Simulation summary

| formula | symmetry | system | method | ML-potential diffusion barrier for interstitial Cu [eV] | energy barrier for interstitial copper migration in three dimensions from a machine-learned interatomic potential [eV] |
|---|---|---|---|---|---|
| UTa₄C₅ | R3̄m | ion: Cu, by: interstitial | the learned potential PET-OMat (on structures that it relaxed and DFT didn't) | 0.90 | 1.96 |